HSE06 on r2SCAN geometries predicts that an O atom (bonded to 1 In and 2 Ga; 2.84 Å from the defect) at an O vacancy holding one H (charge -1; as H on metal; the missing O was bonded to 1 In, 2 Ga and 1 Zn; nearest metals Ga at 1.6 Å, Ga at 1.8 Å, Zn at 2.5 Å, In at 2.8 Å and Ga at 3.3 Å) in a-In–Ga–Zn–O with cation ratio In:Ga:Zn = 2:3:1 (remark: such values missed their lab check; a learned potential made the glass; metals trap two of the electrons, and in HSE06 such forms are almost never as stable as charge +1) has a ¹⁷O QCC (C_Q) of 5.18 MHz.
CCSD(T)//ωB97X-D3(BJ) gives the gas-phase protolysis SnCl2 + HBr → SnBrCl + HCl a ΔHr(T = 298 K) of -12.1 kJ mol⁻¹.
PBEsol on rescaled r2SCAN geometries gives an added fluorine atom in amorphous W2C (mean over cells, without zero-point energy) (remark: not checked against measurements; the glass itself settled at a site, which makes this unsure; a most stable site has a host atom moved to another place, and a lower one may have been missed; the search's rougher settings may have chosen the wrong site or path; the chain of hops may not join up in DFT; an unconverged hop may be higher; for H in metallic glasses such barriers are mostly above the measured ones; a learned potential made the glass) a diffusion barrier of 2.76 eV.
optB88-vdW on rev-vdW-DF2 geometries gives an ordered monolayer of the silanetriol C10H7F17O3Si (O-H* + R-Si(OH)3 → O-Si(OH)2R* + H2O, R = 1H,1H,2H,2H-perfluorodecyl) on OH-terminated 4H-SiC(0001), one OH per outermost Si atom (2.44 molecules per nm², 1 per cell) (remark: not checked against measurements; on the hexagonally stacked one of this polytype's two terraces; the silanes aren't cross-linked) a ΔE_rxn per molecule (vs uncoated surface + gas, negative if favourable) of -1.91 eV.
GGA-PBEsol predicts that the band of the Hf-N stretch of NH2 bonded to Hf (mixed with the antisymmetric Al-N stretch of NH bonded to three Al; one mode per cell) at the reacting site before the step N-H* + N-Hf(NH2)3* → (N)2Hf(NH2)2* + NH3 (earlier: HfCl4 binds at N-H and loses Cl as HCl, then NH3 replaces the grafted group's Cl with NH2, releasing HCl (three times)) on (NH2 + H)/AlN(10-10) at full coverage (one NH2 atop each surface Al, one H atop each surface N) (0.9 nm² cell) (remark: another conformer than in r2SCAN+rVV10) has a d_avg of the bonds involved in the stretching mode of 2.063 Å.
r2SCAN+rVV10//rev-vdW-DF2 predicts that Al(N(CH3)2)2F/Al-terminated D0₂₃-ZrAl3(110) (remark: the same calculation in rev-vdW-DF2 missed its lab check on binding energies) has a G_ads (harmonic), 10 Pa, 200 °C of -1.76 eV, a G_ads (harmonic), 10 Pa, 300 °C of -1.44 eV and a G_ads (harmonic), 10 Pa, 400 °C of -1.13 eV.
optB88-vdW//rev-vdW-DF2 gives SiCl2N(CH3)2/ScSi(010) (Sc/Si-terminated, axis convention c < a < b) (remark: the same calculation in rev-vdW-DF2 missed its lab check; some starts fell apart, so it may be short-lived) a formation energy relative to CH4(g), NH3(g), SiH4(g), HCl(g) and H2(g) of -2.75 eV.
LAK on r2SCAN geometries gives an In atom (with a share of the trapped electrons; neighbours O at 2.11, 2.21 and 2.22 Å; nearest metal Zn at 2.61 Å; 2.76 Å from the defect) at interstitial H (charge -1; as a hydroxyl; nearest metals In at 2.5 Å, In at 2.6 Å, In at 2.8 Å, In at 2.9 Å and In at 3.3 Å) in non-crystalline In-Zn oxide of metal composition In:Zn = 1:2 (remark: such values missed their lab check, which had only other elements; a learned potential made the glass; metals trap two of the electrons, and in HSE06 such forms are almost never as stable as charge +1; includes a lasting rearrangement of the glass) a C_Q(¹¹⁵In) of -440 MHz and an electric field gradient asymmetry parameter of 0.35.
r²SCAN predicts that Cr at the Σ17 (530)[001] symmetric tilt boundary in bcc Mo (one solute atom per 0.87 nm²) (remark: only its sign was checked against measurements) has a free-surface minus interface segregation energy per solute atom (Rice-Wang, negative = embrittling), with the solute at its as-cleaved surface site of -0.05 eV and a change in ideal work of separation per area, solute remaining where cleavage leaves it of -0.01 J/m^2.
r2SCAN+rVV10 gives the polar o-phase of Hf0.5Zr0.5O2 (Pca2₁) ((011) film at -3% biaxial strain, one quasi-random Hf16Zr16O64 cell, uniform polarization reversal with the polar and spacer layers swapping roles) (remark: this method missed its lab check; real films switch at far lower fields) an intrinsic coercive field from max. dE/dP along the path, forward switching of 11.8 MV/cm and a backward intrinsic coercive field (maximum-slope estimate from the switching path) of 11.9 MV/cm.
G₀W₀@r2SCAN + r2SCAN+rVV10 relaxation energies predicts that Ni_As in monoclinic As2Te3 (on the 4i site with 6 Te neighbours at a mean 2.88 Å) (remark: spin-orbit coupling matters here, and is left out; less sure for a partly filled d or f shell; a charge may not be stable; not converged with the cell's size; not checked against measurements) has a trap level Et − Ev (1+/0) of 0.37 eV.
HSE predicts that the (N_O–N_O) defect complex in cassiterite (SnO2) (charge +2, spin 1, about C1 symmetry, nucleus: Sn with 5 O at 2.00 to 2.06 Å and 1 N at 2.26 Å, 3.17 Å from the atom with the most spin) has a Voronoi atomic spin population ρ of 0.028 electrons, a spin-up minus spin-down s occupation in the atom's PAW sphere of 0.013 electrons, a p-projected spin magnetization within the atom's PAW sphere of 0.014 electrons, an atomic d spin population ρd (PAW sphere) of 0.012 electrons and a f-orbital spin population in the atom's PAW sphere of 0.003 electrons.
r²SCAN predicts that an O atom (bonded to 1 Ga and 3 Zn; 3.28 Å from the defect) at an O vacancy (charge +2; the missing O was bonded to 1 Ga and 3 Zn; nearest metals Ga at 2.1 Å, Zn at 2.2 Å, Zn at 2.3 Å, Zn at 2.4 Å and Zn at 3.7 Å) in amorphous Ga-Zn oxide (Ga:Zn = 1:1) (remark: not checked against measurements; a learned potential made the glass; without the cell's charged background, about 0.2 eV higher per unit of positive charge; with the core hole its sign may differ) has an O 1s XPS binding energy shift (initial-state approximation) referenced to the mean of all O sites in the defect-free film of 0.41 eV and an O 1s BE shift (initial state only, same atom, defective minus pristine) of 0.35 eV.
r2SCAN+rVV10 predicts that a gain peak (mostly the C-C stretch of CH bonded to two C and Ru) in the infrared difference spectrum (after less before, reacting groups only, field normal to the surface, 20 cm-1 line width) of the step RuCp2 → Ru(C5H5)* + C5H5* on W(110) (clean) (1.1 nm² cell) (remark: such values missed their lab check in r2SCAN+rVV10; the product may have lower forms) has a wave number (harmonic) of 1131 cm^-1.
RPBE on rescaled rev-vdW-DF2 geometries predicts that Pd substituting for one Al atom in the top layer of Al/Rh-terminated RhAl(110) (remark: the same calculation in rev-vdW-DF2 missed its lab check on pure metals) has a substitution energy of Pd for Al relative to bulk Pd and bulk Al of 1.69 eV and a segregation energy ΔE_seg referenced to a like site 4.3 Å beneath the surface (negative values favour this site) of -0.72 eV.
optB88-vdW//rev-vdW-DF2 gives atomic Cl adsorbed on Si-terminated tetragonal MoSi2(112) precovered with 3.6 (Cp) per nm² (1.65 nm² cell) (remark: the same calculation in rev-vdW-DF2 missed its lab check on clean surfaces; the search may have missed a lower arrangement of the layer) a binding energy to the surface (negative if bound) of -3.45 eV.
PBEsol (partly with r2SCAN force constants) + T-matrix and Boltzmann transport gives interstitial Ni in wurtzite GaN in P63mc (neutral, 1e20 defects/cm³) (remark: the same calculation in r2SCAN missed its lab check; rough, as an atom is too loosely held to be harmonic) an average rate of phonon scattering by defects at 1 THz from bond-stiffness changes alone of 4.6 ns⁻¹, an average rate of phonon scattering by defects at 1.5 THz from bond-stiffness changes alone of 4.5 ns⁻¹, an average rate of phonon scattering by defects at 2 THz from bond-stiffness changes alone of 5.1 ns⁻¹, an average rate of phonon scattering by defects at 3 THz from bond-stiffness changes alone of 43 ns⁻¹, an average rate of phonon scattering by defects at 4 THz from bond-stiffness changes alone of 56 ns⁻¹ and an average rate of phonon scattering by defects at 6 THz from bond-stiffness changes alone of 69 ns⁻¹.
r²SCAN predicts that the recoil ejection of CuBr from the surface of initially clean Cu(111) surface with Br at a coverage of 13.7 × 10¹⁴ cm⁻² (kick along the outward normal to the group CuBr as a whole with ligands that it shared with its neighbours, which has 3 Cu-Br and 1 Br-Cu bonds to the surface and whose Cu lies 1.39 Å below the highest atom, 0.66 nm² cell at 0 K) has a mean copper-bromine bond length to the surface before the kick of 2.50 Å, a pre-recoil Br–Cu bond distance between the kicked species and the surface of 2.33 Å, a pre-kick Cu-Br bond length in the group of 2.33 Å, a net Bader charge on the group before the kick of 0.17 e, a q_Bader of the kicked Cu (before the kick) of 0.61 e and a pre-recoil average Bader net charge of the bromine atoms bonded to it of -0.44 e.
r2SCAN-D4//ωB97X-D3(BJ) predicts that BBr2NH2 + NH3 → BBr(NH2)2 + HBr (gas-phase protonolysis) (remark: the same calculation in ωB97M-V missed its lab check on activation energies) has an activation enthalpy at 298 K relative to the separated reactants on the singlet surface of 3.5 kJ mol⁻¹.
r2SCAN+rVV10 predicts that RuO4 adsorbed on fluorinated anatase TiO2(101), with 5.2 terminal F and 5.2 bridging F per nm² (coverage 0.86 per nm², intact) has a d_min(O_ads···Ti_surf), nonbonded of 3.57 Å and a largest Δd(Ru-O) on adsorption of 0.004 Å.
r2SCAN-D4/SMD//B3LYP-D4 predicts that the aqueous cleavage of the Si-N bond of Si(NHSiH3)2(NH2)-NHSiH3 (a cluster model of silicon nitride) by water (helped by NH3) (3 further explicit waters, etchant at 1 mol/L, associative path) (remark: this method missed its lab check; ωB97M-V's Si-N barriers are far below those from measured etch rates) has an activation free energy at 25 °C (largest rise from the reactants or any earlier minimum) of 55.4 kJ mol⁻¹ and a log10 of the pseudo-first-order Eyring rate constant per bond in s⁻¹ at 25 °C and 1 mol/L etchant of 3.1.
LDA on PBEsol geometries gives the amorphous phase of W30Si45C25 (melt-quenched) (remark: some light atoms bonded to each other; a learned potential made the glass) a density of states at the Fermi level of 0.35 states/(eV atom).
HSE gives a threefold-coordinated Ge with two Si and one Ge neighbours and an unpaired dangling bond, near SiO2 on relaxed Si0.5Ge0.5(001) (0.5 Å into the Si0.5Ge0.5 from interface 2, total charge 0, reaction: Ge• + H2 → Ge-H + H) (remark: one path at one site in one model; this method missed its lab check) a total-energy change from separated reactants to separated products of 1.36 eV.
r2SCAN on r2SCAN+rVV10 geometries predicts that a C atom (bonded to H, N and C, and to Ta of the surface; C-N 1.40 Å, C-C 1.43 Å, C-surface Ta 2.27 Å) of intact adsorbed pyridine on bare Ta(110) (coverage 0.81 per nm²) has a ground-state partial charge on C from Bader analysis of 0.19 e, a QTAIM charge of C in the presence of the core hole, including the hole's charge of -0.89 e and a Bader electron gain ΔN of the adsorbate in response to core ionization (overestimates the transferred charge) of 0.82.
spin-polarized r2SCAN+rVV10 on geometries relaxed without spin predicts that a shorted Hf0.5Zr0.5O2 FeCAP (Pca21 phase, (001) orientation) with RuAl(110) on both sides (8 cation planes thick, ordered alloy, CsCl-type RuAl strained to fit the film, abrupt single-domain model, polarization counted from cubic fluorite, with 1/2 F added for each outermost cation at its top interface, polarized away from the top interface) (remark: not checked against measurements; includes any change in the interface's reconstruction) has an energy change from the stoichiometric interface (relative to F2 at 0 K, uncorrected) of -3.85 eV per F added.
HSE gives K on Mg's site in MgZn7Se8 in F-43m (an ordered alloy) (remark: a charge may not be stable; the host's gap may be too narrow; not checked against measurements) a trap level Et − Ev (1+/0) of 0.58 eV, a trap depth Ec − Et (1+/0) of 1.92 eV, a trap level Et − Ev (0/1-) of 0.68 eV and a trap depth Ec − Et (0/1-) of 1.81 eV.
HSE gives Zn_In in bixbyite In2O3 (on the In site with 6 O neighbours at a mean 2.19 Å, net spin 1 μB at charge 0 and 0 μB at charge -1, in a metastable form at charge 0) (remark: the same atoms are lower as another defect; such values missed their lab check) a FWHM at 0 K of the luminescence from electron capture by a centre of charge 0 of 0.55 eV.
r2SCAN+rVV10 predicts that a Pca2_1 ZrO2 (001) slab in vacuum (6 cation layers) (polar axis c, 1×2 cell, with 2 × (OH⁻ added on the positive face and H⁺ added on the negative face), doped with 1 Zn for Zr and 1 O vacancy per 53 Å² cell, dopants in the outermost cation layer at the polarization's negative face) (remark: not checked against measurements) has a site-averaged zinc effective coordination number of 3.9, an average Zn–ligand distance in the first coordination shell of 1.980 Å, a mean Zn Bader charge of 1.31 e, a shortest Zn–V_O distance of 2.43 Å and a mean per-bond change in bond vector at large distances from the dopants of 0.01 Å.
RPBE on rescaled r2SCAN geometries gives a free-standing 0.2 nm thick (100) film of Nb3Al in Pm-3n (1 atomic layer, both faces Al/Nb-terminated) (remark: not checked against measurements) an energy ΔE above the bulk crystal at T = 0 K with Al metal as the reservoir for atoms in excess of stoichiometry of 2.349 eV/atom and an excess energy normalised by nominal surface area (T = 0 K, extra atoms referred to aluminum metal) of 2.05 J/m^2.
B2GP-PLYP-D3(BJ)//ωB97X-D3(BJ) predicts that the gas-phase dissociative electron attachment e⁻ + ScEt2(OH) → ScEt2 + OH⁻ (remark: not checked against measurements) has a thermochemical onset at 0 K of 4.00 eV.
ωB97X-D3(BJ) predicts that the reactant complex of the gas-phase silylation NiCl2 + SiHCl3 → Ni(SiCl3)Cl + HCl (triplet) has an entropy difference ΔS vs. free reactants (298 K, 1 bar) of -126.5 J/(mol K), a d(Ni–Cl) of the additional bond between the reactants of 2.42 Å, a bond order (Mayer) of the additional Ni···Cl bonding interaction between the reactants of 0.38, a sum of Hirshfeld charges on the atoms of the first reactant of -0.18 e and a net spin population on the first reactant fragment of 1.94.
GGA-PBEsol gives Be:HfO2 in the antipolar Pbca phase, 3.12 cation% Be, with compensating V_O on 1.56% of O sites (clamped to the polar phase's (001) plane at 0% biaxial strain, in its own lowest orientation, one quasi-random Hf31BeO63 cell) (remark: not checked against measurements) a pseudocubic lattice parameter, shortest axis of 5.000 Å, a median of the three pseudocubic lattice parameters of 5.033 Å and a longest pseudocubic lattice constant of 5.229 Å.